Computed values

Ga4SnO8 (C2/m), start: r²SCAN | G0W0@r2SCAN | excess of the least direct gap over the band gap by G0W0 from r2SCAN 0.06 eV